bilayer of WSSe (S-W-Se from the bottom) on WSSe (Se-W-S from the bottom) with its upper layer shifted 5/12 of the cell's long diagonal from AbA AbA stacking, at -2% biaxial strain, sites lettered from the bottom, anions in capitals, AbA BcB is at 1/3 | r2SCAN+rVV10 (remark: not checked against measurements) | energy measured from that of the AbA BcB registry: 7.94 meV per unit cell | interlayer distance between facing atomic planes: 3.179 Å | change in electrostatic potential from the bottom vacuum to the top vacuum: -37.3 mV
CeO₂ (space group Fm-3m), CaF2-type, under uniaxial tensile stress along [100] | r²SCAN (remark: run without spin, though a magnetic state lies lower at the highest stress; past the first instability in r2SCAN) | true tensile stress at 7.5% strain: 22.0 GPa | true tensile stress at 10% strain: 28.6 GPa | true tensile stress at 12.5% strain: 35.0 GPa | true tensile stress at 15% strain: 41.0 GPa | true tensile stress at 17.5% strain: 46.6 GPa | true tensile stress at 20% strain: 51.7 GPa
the aqueous cleavage of the B-O bond of B(OH)2-OSi(OH)3 (a cluster model of borosilicate glass) by HF2⁻, 1 further explicit water, etchant at 1 mol/L, associative path | DLPNO-CCSD(T)/CBS//B3LYP-D4 plus ωB97M-V/SMD solvation (remark: this method missed its lab check; with so few waters the barrier may be far off) | Δ‡G at 25 °C (greatest increase from the reactants or any preceding local minimum): 50.3 kJ mol⁻¹ | base-10 logarithm of the per-bond Eyring rate in s⁻¹ at 25 °C and an etchant concentration of 1 mol L⁻¹: 4.0
excess Be atom in non-crystalline Ta₅₀N₃₂O₁₈, geometry-optimized from the largest cavities, site average | RPBE on r2SCAN geometries (remark: not checked against measurements; a learned potential made the glass) | formation energy in the Be-rich limit (bulk Be reference): -0.56 eV
bulk SiGe (F-43m) in which 1.56% of the germanium sites are occupied by sulfur (impurity density 3.7×10²⁰ cm⁻³), ordered alloy phase, neutral dopant superlattice, r2SCAN cell parameters of the undoped host, -43m symmetry at the dopant, SOC excluded | HSE06 on r2SCAN geometries (remark: not checked against measurements; another form is close in energy, and other methods may prefer it; its carriers are neither clearly free nor bound) | ΔE_V on doping (host-core aligned): -0.045 eV | VBM spectral weight: 97 % | fraction of the valence band edge state on sulfur: 0.6 %
Ba₄Hf₃O₁₀ (Ruddlesden-Popper), (001) film at -2% biaxial strain, space group Cmce | LDA (remark: not checked against measurements) | strain energy with respect to the stress-free structure: 203.9 meV per formula unit | mean in-plane stress σ_∥ (tension positive): -6.2 GPa
amorphous Ga₂O₃, O atom (bonded to 3 Ga; 3.14 Å from the defect) at interstitial H (charge +1; as a hydroxyl; nearest metals Ga at 2.3 Å, Ga at 2.4 Å, Ga at 2.7 Å, Ga at 2.7 Å and Ga at 3.0 Å) | HSE06 on r2SCAN geometries (remark: such values missed their lab check; a learned potential made the glass) | nuclear quadrupole coupling constant C_Q of ¹⁷O: 5.12 MHz
the aqueous cleavage of the Si-H bond of SiH(GeH3)(OH)-H (a cluster model of SiGe) by F⁻, 3 further explicit waters, etchant at 1 mol/L, associative path | ωB97M-V/SMD//B3LYP-D4 (remark: this method missed its lab check) | reactant complex (RC) electronic energy relative to infinitely separated reactants: -45.7 kJ mol⁻¹ | electronic energy of INT1 (adduct) relative to the isolated reactants: -41.3 kJ mol⁻¹ | E_elec rel. to isolated reactants (2nd intermediate, bond broken, new group on centre): 23.1 kJ mol⁻¹ | ΔE‡ of TS3 for 2 H transfers, measured from the separated reactants: 34.0 kJ mol⁻¹ | electronic energy ΔE of the product complex referenced to the free reactants: -85.9 kJ mol⁻¹